Compound & Space group & Case & Functional & Result \\
\hline
cubic AlRh & No. 221 & Nb-on-Rh substitution (NbRh) & PBEsol on r²SCAN geometries & Nb magnetic moment 0 μ_B \\
tetragonal Si$_{2}$W & No. 139 & Nb interstitial migration & r²SCAN & μ(Nb) in the lowest-energy state 0 μ_B; ground-state relaxation volume 31.2 Å^3; d$_{min}$(Nb-Si) in the lowest-energy configuration 2.49 Å; d$_{min}$(Nb-W) in the lowest-energy configuration 3.22 Å \\